Calculated properties

Crystal & System & Theory & Remark & Result \\
\hline
β-Si3N4(0001) with 6.0 OH/nm² and 6.0 NH/nm² & reaction O-H* + SiMe3(NMe2) → O-SiMe3* + HNMe2 (SiMe3(NMe2) = (dimethylamino)trimethylsilane), 1.50 nm² cell, gas at 10 Pa & transition-state theory on r2SCAN+rVV10 & this method missed its lab check on sticking probabilities; a higher saddle may lie on the way; the saddle covers only part of the step; the slab has a lower form & Arrhenius activation energy of the reaction from the adsorbed state (250 °C) 0.68 eV; log10 of the prefactor of the reaction from the adsorbed state in s⁻¹ (250 °C) 10.7; log10 of the rate constant of the reaction from the adsorbed state in s⁻¹ (250 °C) 4.2; log10 of the reverse rate constant in s⁻¹ (250 °C) -0.9; log10 of the reaction probability per collision (250 °C) -5.2 \\
bare Ru(0001) surface & reaction MoCl5 → MoCl4* + Cl*, 1.01 nm² cell, gas at 10 Pa & transition-state theory on optB88-vdW//r2SCAN+rVV10 & r2SCAN+rVV10 missed its lab check on sticking probabilities & Arrhenius activation energy of the reaction from the adsorbed state (250 °C) 0.14 eV; log10 of the rate constant of the reaction from the adsorbed state in s⁻¹ (250 °C) 11.4; log10 of the reverse rate constant in s⁻¹ (250 °C) 4.9; log10 of the reaction probability per collision (250 °C) 0.0 \\
amorphous SiO2 surface with an OH density of 4.1 nm⁻² & reaction [CHO2]* + Mo(CO)6 → [CHO2]Mo(CO)5* + CO at a full inhibitor layer of HCOOH (bound by HCOOH + OH* → CHO2* + H2O; 4.1 per nm²), 1.45 nm² cell, gas at 10 Pa & transition-state theory on r2SCAN+rVV10 & not checked against measurements; from a constrained structure, not a true saddle; one patch of a glass that a learned potential made; the slab has a lower form; with estimated vibrations & Arrhenius activation energy of the reaction from the adsorbed state (250 °C) 1.34 eV; log10 of the prefactor of the reaction from the adsorbed state in s⁻¹ (250 °C) 12.9; log10 of the rate constant of the reaction from the adsorbed state in s⁻¹ (250 °C) -0.1; log10 of the reverse rate constant in s⁻¹ (250 °C) 7.2; log10 of the reaction probability per collision (250 °C) -12.3 \\
amorphous HfO2 surface with an OH density of 6.7 nm⁻² & reaction Hf(NMe2)4 → HfC8H24N4(H)* (in which the surface's O-H bond parts, with what it took from the surface in brackets; Hf(NMe2)4 = tetrakis(dimethylamido)hafnium) at a full inhibitor layer of trimethoxy(phenyl)silane (bound by SiPh(OMe)3 + H* → SiC8H11O2* + CH4O; 2.5 per nm²), 1.19 nm² cell, gas at 10 Pa & transition-state theory on HSE06-D3(BJ)//r2SCAN+rVV10 & not checked against measurements; a surface atom is drawn up, over an unknown barrier; an unconfirmed saddle; one patch of a glass that a learned potential made; with estimated vibrations & Arrhenius activation energy of the reaction from the adsorbed state (250 °C) 1.78 eV; log10 of the rate constant of the reaction from the adsorbed state in s⁻¹ (250 °C) -7.2; log10 of the forward rate per site in s⁻¹, ignoring the reverse reaction (250 °C) -17.3 \\